Simulation summary

formula  space group  case  functional  volume [Å3/atom]
B2PSb  #115  pressure: 6 GPa  PBEsol  13.9